First-principles data

When the reaction O-H* + WF6 → O-WF5* + HF (first ligand exchange) on GaN(0001), with OH on three in four of the top Ga atoms and H2O on the rest (1.05 nm² cell) is calculated with ωB97M-V//r2SCAN+rVV10 (remark: not checked against measurements; other bonds change too; the polar slab has an unscreened field), the adsorption energy before reaction (negative if bound) is -1.56 eV, the reaction energy (from the separated reactants to the separated products) is -0.77 eV, the reaction energy (from the separated reactants to the adsorbed products, before desorption) is -1.11 eV and the desorption energy of the gaseous product is 0.34 eV.
When the etch step SF6(g) → 2 F (each on 2 Hf) + SF4 (on 1 O), with the surface's O-Hf formed, and Hf-O parted (SF6 breaking its S-F bond) on unmodified (001) face of monoclinic-phase HfO2 (1.06 nm² supercell) is calculated with RPBE//r2SCAN+rVV10 (remark: not checked against measurements; the surface is metastable, as it has a lower form), the adsorption energy before reaction (negative if bound) is 0.40 eV and the reaction energy (from the separated reactants to the product) is -2.21 eV.
When the etch step (*Si)2(*SiH)SiI + HI(g) → (*Si)(*SiH)SiI2 + *SiH (HI breaking the Si-Si back bond) on dimerized Si(100)-(2×1) with one terminal Si-H bond per dimer atom (cell area 1.18 nm²) is calculated with rev-vdW-DF2//r2SCAN+rVV10 (remark: not checked against measurements), the adsorption energy before reaction (negative if bound) is -0.22 eV, the reaction energy (from the separated reactants to the product) is 0.84 eV and the reaction energy (from the separated reactants to the product, at the best site found) is 0.04 eV.
When the reaction B-O-H* + Ti(OMe)4 → B-O-Ti(OMe)3* + MeOH (next cycle's ligand exchange; following O-H* + BCl3 → O-BCl2* + HCl and then O-BCl2* + H2O → O-BCl(OH)* + HCl and then O-BCl(OH)* + H2O → O-B(OH)2* + HCl; the grafted B is bonded to one O of the surface) on α-cristobalite SiO2(101) with a single-silanol density of 4.9 nm⁻² (cell area 1.63 nm²) is calculated with r2SCAN+rVV10 (remark: not checked against measurements), the adsorption energy before reaction (negative if bound) is -1.22 eV, the reaction energy (from the separated reactants to the separated products) is -0.45 eV, the reaction energy (from the separated reactants to the adsorbed products, before desorption) is -1.22 eV and the desorption energy of the gaseous product is 0.77 eV.
We ran HSE06-D3(BJ)//r2SCAN+rVV10 on the reaction N-AlMe(NH2)* + NH3 → N-Al(NH2)2* + CH4 (co-reactant's ligand exchange; following N-H* + AlMe3 → N-AlMe2* + CH4 and then N-AlMe2* + NH3 → N-AlMe(NH2)* + CH4; the grafted Al is bonded to one N and two NH2 of the surface) on β-Si3N4(0001) surface with 6.0 NH2/nm² and 6.0 NH/nm² (cell area 1.50 nm²) (remark: not checked against measurements) and found that its adsorption energy before reaction (negative if bound) is -0.43 eV, its reaction energy (from the separated reactants to the separated products) is -0.86 eV, its reaction energy (from the separated reactants to the adsorbed products, before desorption) is -1.02 eV and its desorption energy of the gaseous product is 0.17 eV.
We ran HSE06-D3(BJ)//r2SCAN+rVV10 on the reaction Ge-H* + GaMe3 → Ge-GaMe2* + CH4 (ligand exchange on a hydrogen-ended surface) on 2×1-reconstructed Ge(100) with each dimer atom terminated by one H (1.28 nm² supercell) (remark: not checked against measurements) and found that its adsorption energy before reaction (negative if bound) is -0.64 eV, its reaction energy (from the separated reactants to the separated products) is -1.27 eV, its reaction energy (from the separated reactants to the adsorbed products, before desorption) is -1.43 eV and its desorption energy of the gaseous product is 0.16 eV.
When the reaction O-In(NMe2)2* + H2O → O-In(NMe2)(OH)* + HNMe2 (co-reactant's ligand exchange; following O-H* + In(NMe2)3 → O-In(NMe2)2* + HNMe2; the grafted In is bonded to one O and one OH of the surface) on hydroxylated wurtzite ZnO(0001) surface with a bridging OH density of 5.6 nm⁻² (1.08 nm² supercell) is calculated with r2SCAN+rVV10 (remark: not checked against measurements; the polar slab has an unscreened field; the reference surface relaxed to a lower form), the adsorption energy before reaction (negative if bound) is -1.24 eV, the reaction energy (from the separated reactants to the separated products) is 0.03 eV, the reaction energy (from the separated reactants to the separated products, at the best site found) is -0.39 eV, the reaction energy (from the separated reactants to the adsorbed products, before desorption) is -1.33 eV and the desorption energy of the gaseous product is 1.36 eV.
We ran r2SCAN+rVV10 on the etch step SF6(g) → 2 F (each on 1 In) + SF4 (near the surface, with no covalent bond to it) (SF6 breaking its S-F bond) on bare InP(110) surface (1.47 nm² supercell) (remark: not checked against measurements) and found that its adsorption energy before reaction (negative if bound) is -0.30 eV.